DFT results

## orthorhombic Li₃La₂V₄O₁₂(001) (space group Cmmm, No. 65)
DFT (r2SCAN) results
γ_surf: 1.0 J/m²

## monoclinic Fe₅PdSb₄(112) (space group Cm, No. 8)
DFT (r2SCAN) results
γ_surf: 0.5 J/m²

## CrH2 (space group I4/mmm), (100) surface
DFT (r2SCAN) results
γ_surf: 0.9 J/m²

## orthorhombic Ni₃Pd₁₁Sb₂(100) (space group Pmmn, No. 59)
DFT (r2SCAN) results
γ_surf: 1.5 J/m²

## cubic ScIrZnGa(221) (space group F4̄3m, No. 216)
DFT (r2SCAN) results
γ_surf: 1.2 J/m²

## breithauptite (NiSb), (213̄0) surface, spin polarization neglected
DFT (r2SCAN) results
γ_surf: 1.0 J/m²

## tetragonal Ti₄MnBi₂(110) (space group I4/mcm, No. 140)
DFT (r2SCAN) results
γ_surf: 0.8 J/m²

## tetragonal ordered HgSn₀.₅Si₀.₅As₂(114) (space group I4̄, No. 82)
r2SCAN+rVV10 results
γ_surf: 0.7 J/m²

## tetragonal PbBiOF₃(101) (space group P4/nmm, No. 129)
DFT (r2SCAN) results
γ_surf: 0.3 J/m²

## Ca2SiO4 (space group P-42m), (111) surface
DFT (r2SCAN) results
γ_surf: 0.8 J/m²

## stannite Cu₂ZnSiS₄(001)
DFT (r2SCAN) results
remark: may be polar
γ_surf: 1.5 J/m²

## orthorhombic CsAgI₂(151) (space group Cmcm, No. 63)
DFT (r2SCAN) results
γ_surf: 0.1 J/m²

## trigonal SrRu₂O₆(101̄2) (space group P3̄1m, No. 162)
DFT (r2SCAN) results
γ_surf: 0.9 J/m²

## hexagonal Ru₃B(0001) (space group P6₃22, No. 182)
DFT (r2SCAN) results
γ_surf: 2.0 J/m²

## orthorhombic CoSi₂P₃(010) (space group Imm2, No. 44), spin polarization neglected
DFT-PBEsol results
γ_surf: 0.7 J/m²

## hexagonal MoRu₃(101̄3) (space group P6₃/mmc, No. 194)
DFT (r2SCAN) results
γ_surf: 2.9 J/m²